Calculated properties

With LAK on r2SCAN geometries, we obtain for the nearest metal to an H on metal at an O vacancy holding two H (charge 0) in amorphous In-Ga-Zn oxide (In:Ga:Zn = 3:1:2) (remark: such values missed their lab check, which had only other elements; a learned potential made the glass; some sites include a lasting rearrangement of the glass) a size of the quadrupole coupling C_Q of ¹¹⁵In (mean over 5 sites where that is In) of 187 MHz, a size of the quadrupole coupling C_Q of ¹¹⁵In (lowest of 5 sites where that is In) of 102 MHz, a size of the quadrupole coupling C_Q of ¹¹⁵In (highest of 5 sites where that is In) of 280 MHz and a scatter (1σ) of the size of the quadrupole coupling C_Q of ¹¹⁵In (over 5 sites where that is In) of 69 MHz. Calculations on one C atom captured by the N monovacancy in tantalum nitride (P$\bar{6}$m2) (C coordination: 6 Ta, incl. E$_f$(V_N) vs. elemental N, C source: CH$_4$, H$_2$ released) with RPBE on rescaled r2SCAN geometries (remark: not checked against measurements) yield a solution energy (without zero-point energy) of 2.31 eV and a solution energy (with zero-point energy from r2SCAN) of 1.78 eV. With PBE0-D3(BJ)//ωB97X-D3(BJ), we obtain for the gas-phase RuCl2(CO)3 + BH3 ligand-exchange product complex before dissociation into RuHCl(CO)3 and BH2Cl (singlet) (remark: not checked against measurements) an enthalpy at 298 K relative to the separated reactants of -176.5 kJ/mol. Calculations on the gas-phase reaction Al(CH3CH(CH3)O)(CH3)2 + SiCl(OSiH3)3 → Al(CH3)2Cl + Si(OSiH3)3(OCH(CH3)2) (second reactant: a molecular model of a chloride; surface modeled: silica) with r2SCAN-D4//ωB97X-D3(BJ) (remark: not checked against measurements) yield an activation enthalpy at 298 K (from separated reactants, singlet path) of -31.2 kJ/mol. Calculations on an O atom (neighbours Ga at 1.86 Å (which has 3 O), Ga at 1.95 Å (4 O), In at 2.16 Å (5 O); 1.93 Å from the defect) at an O vacancy holding one H (charge 0; as H on metal; the missing O was bonded to 1 In, 1 Ga and 1 Zn; nearest metals In at 2.0 Å, Zn at 2.1 Å, Ga at 2.5 Å, Ga at 3.2 Å and Zn at 3.5 Å) in non-crystalline In–Ga–Zn oxide with [In]:[Ga]:[Zn] = 1:2:1 with LAK on r2SCAN geometries (remark: not checked against measurements; a learned potential made the glass; this form is never the stable one in HSE06) yield an isotropic ¹⁷O hyperfine coupling of -31.5 MHz, a principal ¹⁷O hyperfine value (smallest in size) of -18.1 MHz, a principal ¹⁷O hyperfine value (middle in size) of -18.6 MHz and a principal ¹⁷O hyperfine value (largest in size) of -57.9 MHz. With rev-vdW-DF2, we obtain for CO adsorbed on Si-terminated tetragonal WSi2(112) a zero-point energy change on adsorption of 0.07 eV, a net Bader charge on the adsorbate of -0.43 e, a work function change on adsorption (one adsorbate per 1.24 nm²) of 0.20 eV and a highest harmonic wavenumber of the adsorbate of 1903 cm-1. Calculations on the Si$_{0.5}$Ge$_{0.5}$(100)-(2×1):H surface (one H on each dimer atom) with 13.1 O per nm² then adsorbed (1.23 nm^2 surface supercell) with r2SCAN+rVV10 (remark: a rebuilt layer, which a real surface needn't reach; one random arrangement of the alloy) yield a mean Bader charge (added O bonded to 2 Si, with at least one of those over 0.6 Å above it) of -1.69 e and a mean O-Si bond length (added O bonded to 2 Si, with at least one of those over 0.6 Å above it) of 1.632 Å. Calculations on S substitution for Cu at the (112)[1$\bar{1}$0] symmetric tilt GB in CuAl$_2$ (θ phase) (solute coverage of one atom per 0.83 nm²) with RPBE (remark: not checked against measurements; the solute relaxes over 1 Å off that site) yield a segregation energy from a substitutional site in bulk CuAl2 (negative if bound) (most stable site) of -0.90 eV. With DFT-LDA, we obtain for Lu:HfO$_2$ in the antipolar Pbca phase, 6.25 cation% Lu, with compensating V_O on 1.56% of O sites (zero pressure, one Hf$_{30}$Lu$_2$O$_{63}$ SQS) (remark: not checked against measurements) a shortest edge of the pseudocubic cell of 4.960 Å, a middle edge of the pseudocubic cell of 5.025 Å and a longest edge of the pseudocubic cell of 5.184 Å. Calculations on a (210) slab in vacuum with 5 cation layers cleaved from bulk rock-salt MgO (space group Fm-3m) (clean surface) with HSE06 on r2SCAN+rVV10 geometries (remark: not checked against measurements; the k-mesh can miss a band edge) yield an ionisation energy (mean of both faces) of 6.14 eV, an electron affinity (mean of both faces) of 1.99 eV and a calculated band gap (counting any surface states) of 4.15 eV. With PBE0-D3(BJ)/SMD//B3LYP-D4, we obtain for the cleavage of the Ge–Si bond by aqueous OH⁻ in the Ge(SiH$_3$)F$_2$-SiH$_3$ cluster model of SiGe (1 M etchant, 3 more waters treated explicitly, associative channel) (remark: this method missed its lab check; ωB97M-V's barriers for Ge and SiGe are far above those from measured etch rates) a Gibbs energy barrier at 25 °C (largest rise from the reactants or any minimum reached first) of 108.6 kJ/mol and a log10 of the Eyring rate per bond in s⁻¹ (25 °C, 1 mol/L of etchant) of -6.2. Calculations on a Zn atom (bonded to 4 O; 3.75 Å from the defect) at interstitial H (charge +1; as a hydroxyl; nearest metals In at 2.6 Å, In at 2.8 Å, Ga at 2.8 Å, In at 2.9 Å and Ga at 3.1 Å) in non-crystalline In–Ga–Zn oxide with [In]:[Ga]:[Zn] = 2:1:1 with LAK on r2SCAN geometries (remark: such values missed their lab check; a learned potential made the glass) yield a quadrupole coupling C_Q of ⁶⁷Zn of 9.4 MHz. Calculations on the gas-phase reaction WOI2 → WOI + I with CCSD(T)//PBE0-D3(BJ) (remark: not checked against measurements) yield a reaction enthalpy at 298 K of 319.4 kJ/mol. With dielectric-dependent range-separated hybrid r2SCAN, we obtain for vanadium on B's site in free-standing monolayer h-BN (remark: such values missed their lab check) a transition level above valence band (+1/0) of 2.04 eV, a transition level relative to the vacuum level (+1/0) of -5.81 eV, a transition level above valence band (0/-1) of 5.36 eV and a transition level relative to the vacuum level (0/-1) of -2.49 eV. With ωB97X-D3(BJ), we obtain for gaseous C2H5F⁺ (doublet, cation of: fluoroethane) a zero-point energy of 1.740 eV, a lowest harmonic wavenumber of 196 cm-1 and a highest harmonic wavenumber of 3256 cm-1. With r2SCAN meta-GGA, we obtain for Bi-doped SiGe (F-43m, 8.7×10²⁰ cm⁻³, 3.7% of Ge sites substituted) (ordered alloy, neutral dopants in a periodic supercell, undoped r2SCAN lattice parameters) (remark: the same calculation in HSE06 missed its lab check) a change from spin-orbit coupling in the optical effective mass (undoped host with as many electrons in rigid bands) of 0.0 %.